TlGeGaF<sub>6</sub> (space group P3) was studied in DFT-r2SCAN, where its shear modulus (Hill average) equals 11.41 GPa, its Young's modulus (Hill average) equals 29.00 GPa, its elastic constant C11 equals 64.57 GPa, its elastic constant C12 equals 33.27 GPa and its elastic constant C13 equals 11.42 GPa.
Al<sub>3</sub>PAsSb (space group Cm) was studied in DFT-PBEsol, where its shear modulus (Hill average) equals 36.98 GPa, its Young's modulus (Hill average) equals 94.15 GPa, its Poisson's ratio (Hill average) equals 0.273, its Vickers hardness (empirical estimate) equals 5.583 GPa and its longitudinal speed of sound in a polycrystal equals 5.765 km/s.
Within SevenNet-l3i5 (machine-learned potential), CdAl<sub>2</sub>O<sub>4</sub> (space group P-42m) is found to have a shear modulus (Hill average) of 39.77 GPa, a Young's modulus (Hill average) of 105.4 GPa, an elastic constant C11 of 128.1 GPa, an elastic constant C12 of 94.76 GPa, an elastic constant C13 of 72.65 GPa and an elastic constant C33 of 166.6 GPa.
Within PET-OMAD-S (machine-learned potential), LaTaO<sub>4</sub> (space group P2/c) is found to have a shear modulus (Hill average) of 52.02 GPa, a Young's modulus (Hill average) of 134.8 GPa, a Poisson's ratio (Hill average) of 0.295, a longitudinal speed of sound in a polycrystal of 4.880 km/s, a transverse speed of sound in a polycrystal of 2.630 km/s and an elastic Debye temperature of 361.6 K.
Ta<sub>6</sub>NiPt (space group Pm-3) was studied in BEEF-vdW, where its shear modulus (Hill average) equals 99.21 GPa, its Young's modulus (Hill average) equals 257.6 GPa, its highest zone-centre vibration of the computed cell equals 262.1 cm⁻¹, its energy of mixing from Ta3Pt and Ta3Ni in the Pm-3n structure equals -3.228 meV/atom, its Poisson's ratio (Hill average) equals 0.298 and its longitudinal speed of sound in a polycrystal equals 4.609 km/s.
OsGaIn (space group I4mm) was studied in DFT-PBEsol, where its shear modulus (Hill average) equals 85.82 GPa, its Young's modulus (Hill average) equals 217.8 GPa, its elastic constant C11 equals 256.9 GPa, its elastic constant C12 equals 144.6 GPa, its elastic constant C13 equals 107.9 GPa and its elastic constant C33 equals 200.4 GPa.
BaSrZn<sub>2</sub>Sn<sub>2</sub> (space group P-3m1) was studied in PET-OMat-S (machine-learned potential), where its shear modulus (Hill average) equals 24.04 GPa, its Young's modulus (Hill average) equals 58.37 GPa, its elastic constant C11 equals 85.08 GPa, its elastic constant C12 equals 15.78 GPa, its elastic constant C13 equals 23.37 GPa and its elastic constant C33 equals 34.70 GPa.
CaPbWO6 (space group P312) was studied in PET-MAD-S 1.6 (machine-learned potential), where its shear modulus (Hill average) equals 38.95 GPa, its Young's modulus (Hill average) equals 103.3 GPa, its elastic constant C11 equals 215.1 GPa, its elastic constant C12 equals 128.3 GPa, its elastic constant C13 equals 57.66 GPa and its elastic constant C33 equals 95.80 GPa.
Within PET-OMAD-S (machine-learned potential), chalcopyrite MgSnP<sub>2</sub> is found to have a shear modulus (Hill average) of 25.72 GPa, a Young's modulus (Hill average) of 67.24 GPa, an elastic constant C11 of 79.82 GPa, an elastic constant C12 of 45.90 GPa, an elastic constant C13 of 48.21 GPa and an elastic constant C33 of 79.01 GPa.
Within PET-OMat-S (machine-learned potential), Ta2AuZn (space group P4/mmm) is found to have a shear modulus (Hill average) of 67.99 GPa, a Young's modulus (Hill average) of 179.7 GPa, an elastic constant C11 of 261.8 GPa, an elastic constant C12 of 111.2 GPa, an elastic constant C13 of 130.7 GPa and an elastic constant C33 of 241.3 GPa.
Within DFT-PBEsol, CsSrTlI<sub>6</sub> (space group P312) is found to have a shear modulus (Hill average) of 1.72 GPa, a Young's modulus (Hill average) of 4.77 GPa, an elastic constant C11 of 14.20 GPa, an elastic constant C12 of 10.81 GPa and an elastic constant C13 of 6.47 GPa.
Within MACE-MPA-0 (machine-learned potential), AgAlTe<sub>2</sub> (space group R-3m) is found to have a shear modulus (Hill average) of 12.64 GPa, a Young's modulus (Hill average) of 34.91 GPa, an elastic constant C11 of 84.93 GPa, an elastic constant C12 of 34.58 GPa, an elastic constant C13 of 34.19 GPa and an elastic constant C33 of 65.89 GPa.